Q: What does r²SCAN with the gap of HSE06, with independent particles give for Pb$_2$BiMgTiNbO$_9$ (P3c1, No. 158)?
A: The largest principal refractive index at 450 nm is 2.55.

Q: What does r²SCAN with the gap of HSE06, with independent particles give for Be4AlPSe4 (Cmc21)?
A: The largest principal refractive index at 450 nm is 2.64.

Task: estimate the r²SCAN with the gap of HSE06, with independent particles result for TeO$_3$ (R-3c, No. 167).
Answer: largest principal refractive index at 450 nm 2.25

Task: estimate the r²SCAN with the gap of HSE06, with independent particles result for AlTiNbO$_6$ (P4$_2$nm, No. 102).
Answer: largest principal refractive index at 450 nm 2.51

Q: What does r²SCAN with the gap of HSE06, with independent particles give for BiCl3 (R-3c)?
A: The largest principal refractive index at 450 nm is 2.44.